Calculated properties

DD-PBE0 on HSE06 geometries predicts that an interstitial Mo atom in α-aluminum oxide (No. 167) (charge +1, spin 1/2, about Ci symmetry, nucleus: O with 4 Al at 1.87 to 2.11 Å and 1 Mo at 2.14 Å, 2.14 Å from the atom with the most spin, mean of 2 alike) has a ¹⁷O isotropic hyperfine coupling constant of -0.22 MHz, an anisotropic ¹⁷O hyperfine coupling constant b (A∥ = a + 2b) of -2.48 MHz, an e²qQ/h for ¹⁷O of 1.71 MHz and a ∫(ρ↑ − ρ↓) dV over the atom's Voronoi cell of 0.018 electrons.
HSE06 hybrid DFT gives a complex of substitutional Si on the Al site and a vacancy on the Al sublattice in wurtzite aluminum nitride (No. 186) (charge -1, spin 1/2, about C1 symmetry, nucleus: Al with 4 N at 1.87 to 1.90 Å, 1.87 Å from the atom with the most spin, the lower in isotropic coupling's size of 2 such) (remark: the isotropic part lacks core polarization) an a_iso(²⁷Al) of -28.5 MHz and a ²⁷Al dipolar hyperfine coupling b (A∥ = a_iso + 2b) of 1.28 MHz.